DFT results

TiW7 (space group R-3m) / r²SCAN / perceptual lightness L* 79 / CIELAB a* (+ red, − green) 2 / CIELAB yellow-blue coordinate b* 3 / chroma in the CIE L*a*b* colour space 4
Hf2Ru3Sn (space group P4/mmm) / r²SCAN / perceptual lightness L* 74 / CIELAB a* (+ red, − green) 1 / CIELAB yellow-blue coordinate b* -3 / chroma in the CIE L*a*b* colour space 3
Al2CuNi (space group Fm-3m) / r²SCAN / perceptual lightness L* 81 / CIELAB a* (+ red, − green) -1 / CIELAB yellow-blue coordinate b* -6 / chroma in the CIE L*a*b* colour space 6
HgCd4O5 (space group C2/m) / r²SCAN / perceptual lightness L* 55 / CIELAB a* (+ red, − green) 0.00 / CIELAB yellow-blue coordinate b* 0.00 / chroma in the CIE L*a*b* colour space 0.00
AsCeNTc (space group P4/nmm) / r²SCAN / perceptual lightness L* 72 / CIELAB a* (+ red, − green) -2 / CIELAB yellow-blue coordinate b* 10 / chroma in the CIE L*a*b* colour space 10
CaPd2Ag10 (space group Fmmm) / r²SCAN / perceptual lightness L* 85 / CIELAB a* (+ red, − green) 3 / CIELAB yellow-blue coordinate b* 11 / chroma in the CIE L*a*b* colour space 11
Ga3Hf3Ir2 (space group P-62m) / r²SCAN / perceptual lightness L* 79 / CIELAB a* (+ red, − green) -1 / CIELAB yellow-blue coordinate b* 4 / chroma in the CIE L*a*b* colour space 4
YMg2Si2 (space group P4/mmm) / r²SCAN / perceptual lightness L* 76 / CIELAB a* (+ red, − green) 0.00 / CIELAB yellow-blue coordinate b* -3 / chroma in the CIE L*a*b* colour space 3